DFT results

1. triclinic Cu<sub>2</sub>CdHfSe<sub>4</sub> in P1: LDA (remark: doubtful: it includes the strain energy of another functional's geometry) heat of formation -0.46 eV atom⁻¹